Computed values

TlAg2AlS4 (thallium silver aluminum sulfide) (space group I-4, No. 82) | r2SCAN+rVV10 | shear modulus: 14 GPa | Young's modulus: 40 GPa
TiPbGeO6 (space group P2_1/c, No. 14) | r2SCAN+rVV10 | shear modulus: 82 GPa | Young's modulus: 215 GPa
SrTh13RuS13 (strontium thorium ruthenium sulfide) (space group P4/mmm, No. 123) | r2SCAN+rVV10 | shear modulus: 41 GPa | Young's modulus: 110 GPa
RbCsC2O4 (space group P2_1/c, No. 14) | r2SCAN+rVV10 | shear modulus: 10 GPa | Young's modulus: 27 GPa
Tl2HfO3 (thallium hafnium oxide) (space group F-43m, No. 216) | DFT (r2SCAN) | shear modulus: 10 GPa | Young's modulus: 27 GPa
La-Al compound La3Al4 (space group Cmcm, No. 63) | DFT (r2SCAN) | shear modulus: 28 GPa | Young's modulus: 70 GPa
Ga3SiCN3 (space group Pm, No. 6) | DFT (r2SCAN) | shear modulus: 133 GPa | Young's modulus: 328 GPa
Sr2SmSbO6 (space group P21/c) | DFT (r2SCAN) | shear modulus: 72 GPa | Young's modulus: 184 GPa
ordered Cd0.75Zn0.25Te (space group P6_3mc, No. 186) | r2SCAN+rVV10 | shear modulus: 15 GPa | Young's modulus: 41 GPa
NaBa4SiS4 (space group I-4) | DFT (r2SCAN) | shear modulus: 20 GPa | Young's modulus: 50 GPa
Cd4Ti5N4 (space group P-3m1) | DFT (r2SCAN) | shear modulus: 80 GPa | Young's modulus: 199 GPa
Na4RuIr3Ge4 (sodium ruthenium iridium germanide) (space group P-42m, No. 111) | DFT (r2SCAN) | shear modulus: 31 GPa | Young's modulus: 78 GPa
Mg-Ru-Ga compound MgRu4Ga11 (space group P2/m, No. 10) | DFT (r2SCAN) | shear modulus: 54 GPa | Young's modulus: 141 GPa
Ca2ThO3 (calcium thorium oxide) (space group P6_3/mmc, No. 194) | DFT (r2SCAN) | shear modulus: 71 GPa | Young's modulus: 178 GPa
Al2Te2Se (space group Cc, No. 9) | r2SCAN+rVV10 | shear modulus: 20 GPa | Young's modulus: 48 GPa
AuTa36Si17C18 (space group R3m, No. 160) | DFT (r2SCAN) | shear modulus: 116 GPa | Young's modulus: 299 GPa